When Pt12Mn3Sc (P4/mmm) is calculated with DFT-PBEsol, the density is 17.97 g/cm³, the mean distance to the nearest neighbour is 2.737 Å, the lattice constant a is 3.891 Å, the lattice constant c is 15.57 Å and the mean distance from the Pt site to its 12 nearest neighbours is 2.752 Å.
When Os2Sb2TeS (P-1) is calculated with HSEsol, the calculated smallest direct gap is 1.477 eV.
When Ge4Sn2STe5 (P3m1) is calculated with TPSSh, the volume is 27 Å³/atom.
We ran DFT (LDA) on Ni2PdLu3 (P4/mmm) (in the Sc3PdNi2 lattice) and found that its density of states within about 0.2 eV of the Fermi level is 0.543 states/eV per atom.